First-principles data

LiSrBi (Pnma, orthorhombic) | MVS | calculated max. energy gap near E_F 1.346 eV | calculated electronic gap between occupied and empty levels 1.346 eV
alpha-cristobalite SiO₂ (P4₁2₁2, tetragonal), substitutional Pt impurity at the Si site (PtSi), 1 in 8 | PBEsol (remark: doubtful: two programs disagree under PBEsol) | substitution energy E_sub 9.7 eV
La₂Ru₅Si₄ (Fmmm, orthorhombic), substitutional Au impurity at the Ru site (AuRu) (site 2 of 3), 20% Au | HSE06 | DOS within ~0.4 eV of E_F 0.341 states/eV per atom
Zr₅Cu₂Al(100) surface (I4/mmm, tetragonal), 6.4 Å film | r2SCAN | DOS within ~0.2 eV of E_F 1.035 states/eV per atom
PtPd₃Au₂ (P4/mmm, tetragonal), neutral Au vacancy (VAu), 24-atom cell, from the pure elements | HSE06 (remark: doubtful: it includes the strain energy of another functional's geometry) | formation energy 1.4 eV
CoPdNi₃(010) surface (Cm, monoclinic), 6.4 Å film | r2SCAN | DOS within ~0.2 eV of E_F 0.924 states/eV per atom | near-E_F spin polarization -73.21 % | highest spin moment of any atom 2.215 Bohr magnetons
Co₈Ni (I4/mmm, tetragonal), neutral C at an interstitial site (Cᵢ), 27-atom cell | PBEsol | DOS within ~0.4 eV of E_F 1.095 states/eV per atom | near-E_F spin polarization -55.28 % | net spin magnetization integrated over the cell 38.02 Bohr magnetons | highest spin moment of any atom 1.749 Bohr magnetons
Pb₆Se₅(010) surface (C2/m, monoclinic), 12.6 Å film | PBEsol | valence band maximum below the vacuum level 4.4 eV
InSbSnS (R3m, rhombohedral) | PET-MAD-S 1.6 (machine-learned potential) | atomic volume 31 Å³/atom
Hf3Sn2Se5Te5 (P1), neutral Hf vacancy (site 3 of 3), 30-atom cell | r²SCAN+rVV10 (remark: doubtful: the cell, or its vacuum, may be too small for this result) | DOS within ~0.4 eV of E_F 0.319 states/eV per atom
Pt5SSe9 (P3m1) | optB88-vdW (remark: doubtful) | DOS within ~0.4 eV of E_F 0.242 states/eV per atom
RbLiWO₄ (I4̄, tetragonal) | r2SCAN | m_e* 0.68 m_e
Ti₄CrAlC₂(112̄0) surface (P6̄m2, hexagonal), 4.5 Å film | r2SCAN | DOS within ~0.2 eV of E_F 0.647 states/eV per atom | near-E_F spin polarization 13.11 %
RhBiS₂ (R3̄m, rhombohedral) | PBEsol+DMFT | largest long-lived d-shell local moment in the paramagnetic state 0.028 Bohr magnetons | largest unscreened (instantaneous) d-shell local moment 1.168 Bohr magnetons
RbBaBr₃ (Pmmn, orthorhombic) | PBEsol (remark: doubtful) | hole effective mass (harmonic mean over directions) 2.506 m_e
InGa₄Al₃Se₈ (P3m1, trigonal), substitutional Zn impurity at the Al site (ZnAl) (site 1 of 3), 1 in 12 | HISS (remark: doubtful: the moment doesn't fit the electron count, so bands are partly filled on this k-mesh) | calculated max. energy gap near E_F 1.535 eV | calculated electronic gap between occupied and empty levels 0.000 eV | net spin magnetization integrated over the cell 0.500 Bohr magnetons | highest spin moment of any atom 0.064 Bohr magnetons
Ti₅Si₃O (P6₃/mcm, hexagonal), substitutional Zr impurity at the Ti site (ZrTi) (8-fold site), 3.33% Zr | MS-B86bl | DOS within ~0.4 eV of E_F 0.516 states/eV per atom
In₂SbSe(110) surface (P4/mmm, tetragonal), 8.9 Å film | HSE06 (remark: doubtful: it includes the strain energy of another functional's geometry) | surface energy σ 0.3 J m-2
4Hb-TaS2 (P63/mmc), N substituting for S (site 1 of 2), 1 in 24 | LDA | DOS within ~0.4 eV of E_F 0.529 states/eV per atom
Sn₃Ge₇Si₂ (Cm, monoclinic) | r2SCAN | lattice parameter a 13.76 angstrom | b-axis lattice constant 4.135 angstrom | lattice parameter c 11.74 angstrom
Sn5SSe4 (C2/m), (100) surface, 12.1 Å film | LDA | valence band maximum below the vacuum level 5.0 eV
PtNi₅Al₆ (P4/mmm, tetragonal), neutral Ni-on-Pt antisite (NiPt), 48-atom cell | HSE12s | DOS within ~0.4 eV of E_F 0.275 states/eV per atom
YHfCu10 (Pmmm), neutral Hf-on-Cu antisite (site 3 of 5), 24-atom cell | MGGAC | DOS within ~0.4 eV of E_F 0.536 states/eV per atom
PtFeO₂(112̄0) surface (R3̄m, rhombohedral), 4.2 Å film | PBEsol+DMFT | largest long-lived d-shell local moment in the paramagnetic state 4.718 Bohr magnetons | largest unscreened (instantaneous) d-shell local moment 4.747 Bohr magnetons